With HSE06, we obtain for Na2LiRhH6 [Fm-3m] a ΔHf of -0.45 eV per atom. Calculations on tetragonal Al4AgCu3Pt2Rh2Ti4 [I-42m] with HSE06 yield a ΔHf of -0.74 eV per atom. With HSE06, we obtain for orthorhombic GaIn2Te2Se [Imm2] (remark: doubtful: it includes the strain energy of another functional's geometry) a ΔHf of -0.34 eV per atom. With LDA, we obtain for tetragonal Rh5NbMg4 [P4/mmm] (remark: doubtful: it includes the strain energy of another functional's geometry) a ΔHf of -0.47 eV per atom. Calculations on monoclinic CoY3Te [P21/m] with AM05 (remark: doubtful: it includes the strain energy of another functional's geometry) yield a ΔHf of -0.64 eV per atom. Calculations on tetragonal Mo4V3 [I4/mmm] with BEEF-vdW (remark: doubtful: it includes the strain energy of another functional's geometry) yield a ΔHf of -0.12 eV per atom. With r2SCAN, we obtain for rhombohedral Au3Na2KP2 [R-3m] a ΔHf of -0.51 eV per atom. With r2SCAN, we obtain for orthorhombic ZnPt3Sb2 [Cmcm] a ΔHf of -0.47 eV per atom. Calculations on orthorhombic AlInSr3Si2 [Imm2] with r2SCAN yield a ΔHf of -0.50 eV per atom. Calculations on triclinic ordered Sn0.25Ge0.5Si0.25Se0.25S1.75 [P1] with r2SCAN yield a ΔHf of -0.49 eV per atom. With PBEsol, we obtain for orthorhombic RhCo4SrP2 [Immm] a ΔHf of -0.53 eV per atom. Calculations on orthorhombic Ag5K3F8 [Amm2] with HSE06 yield a ΔHf of -1.70 eV per atom. Calculations on FeNiB [Pnma] with HSE06 (remark: doubtful: it includes the strain energy of another functional's geometry) yield a ΔHf of -0.20 eV per atom. With PET-OMAD-S (machine-learned potential), we obtain for monoclinic SnAuCu4 [C2] a ΔHf of -0.01 eV per atom. With r2SCAN, we obtain for cubic TaTlF6 [Fm-3m] a ΔHf of -3.18 eV per atom. With PBEsol, we obtain for cubic Ni4Ru3FeNb4Mg4 [P-43m] a ΔHf of -0.12 eV per atom. With LDA, we obtain for InGaAl2O6 [C2/c] (remark: doubtful: it includes the strain energy of another functional's geometry) a ΔHf of -2.62 eV per atom. Calculations on trigonal In2Sc3Mg [P-3m1] with PBEsol yield a ΔHf of -0.39 eV per atom. With r2SCAN, we obtain for ScPdCuSn [F-43m] a ΔHf of -0.64 eV per atom. With mBEEF, we obtain for tetragonal Bi2Mg2Ba [I4/mmm] (remark: doubtful: it includes the strain energy of another functional's geometry) a ΔHf of -0.67 eV per atom. With r2SCAN, we obtain for tetragonal SnMnFe2N [P4/mmm] (remark: doubtful) a ΔHf of -0.02 eV per atom. With mBEEF, we obtain for tetragonal IrTa [P4/mmm] (remark: doubtful: it includes the strain energy of another functional's geometry) a ΔHf of -0.62 eV per atom. With r2SCAN+rVV10, we obtain for monoclinic ordered HfSe1.5Te0.5 [Pm] (remark: doubtful: it includes the strain energy of another functional's geometry) a ΔHf of -1.40 eV per atom. With PET-OMat-S (machine-learned potential), we obtain for monoclinic CdK2GeSe3S [Cm] a ΔHf of -0.82 eV per atom. Calculations on rhombohedral In3MgCa2Sr2 [R3m] with mBEEF (remark: doubtful: it includes the strain energy of another functional's geometry) yield a ΔHf of -0.41 eV per atom. Calculations on GaTeSiAs [P3m1] with GAM (remark: doubtful: it includes the strain energy of another functional's geometry) yield a ΔHf of -0.07 eV per atom. Calculations on Ru3Pt5Al8 [Pm-3m] with LDA yield a ΔHf of -0.91 eV per atom. With MACE-MPA-0 (machine-learned potential), we obtain for Zr8Ga2BC [P422] a ΔHf of -0.37 eV per atom. Calculations on tetragonal HgNaCsTe2 [I-4m2] with SevenNet-l3i5 (machine-learned potential) yield a ΔHf of -0.74 eV per atom. Calculations on tetragonal Al3ZnNi4 [P4/mmm] with PBEsol yield a ΔHf of -0.58 eV per atom. With LDA, we obtain for tetragonal AuPtFe2 [P4/mmm] (remark: doubtful: it includes the strain energy of another functional's geometry) a ΔHf of 0.02 eV per atom. With HSE06, we obtain for monoclinic ZnN6 [C2] a ΔHf of 0.48 eV per atom. Measurements on ZnN6 (phase not stated) find a formation enthalpy of 52 kcal/mol (298.15 K).